Computed values

compound  symmetry  case  method  remark  result  experiment
CdZn₂SSe₂  #44  in the MgZn₂SSe₂ lattice  PBE0  -  calculated lowest direct bandgap 2.898 eV  -
Ta  #229  under uniaxial strain of +2.4% in the [111] direction  DFT-PBEsol  doubtful: two programs disagree under PBEsol  phonon-limited in-plane resistivity ρ_ab at 300 K 13.75 μΩ-cm; ρ_c (phonon-limited, 300 K) 13.60 μΩ-cm; λ_ep 1.012  unstrained Ta (Im-3m): resistivity 13 μΩ cm (293 K), electron–phonon coupling constant 0.73 (tunnelling); unstrained Ta (bcc, Im-3m): resistivity 13.1 μΩ cm
BaLaSi₂Ge₂  #164  -  SCAN+rVV10  doubtful: it includes the strain energy of another functional's geometry  formation energy from the elements -0.57 eV per atom  -
Nb₃Co₄Cu  #139  in the Nb₃Ru₄Cu lattice  DFT-r2SCAN  -  avg. NN distance r_NN 2.633 Å; average of the 14 shortest interatomic distances from the Co site 2.872 Å  -